Computed values

## Al2 Hf1 O6 Sr1 in Imm2, -4.5% uniaxial strain along [100]
SevenNet-0+D3(BJ) (machine-learned potential) results
total energy per atom referenced to zero strain: 17.77 meV/atom
uniaxial stress (tension positive): -12.61 GPa

## Al2 C4 Ta5 Ti1 in P3m1, -1.6% uniaxial strain along [11-20]
PET-MAD-S 1.6 (machine-learned potential) results
total energy per atom referenced to zero strain: 2.644 meV/atom
uniaxial stress (tension positive): -3.884 GPa